First-principles data

- Hf3NiRh2 (space group No. 123): DFT-PBEsol formation energy per atom -0.71 eV per atom